α-LiAlO<sub>2</sub> in #166, neutral aluminum vacancy, 28-atom supercell by GGA-PBE → total spin magnetic moment of the cell 3 μB, largest local spin magnetic moment μ<sub>spin</sub> 0.381 μB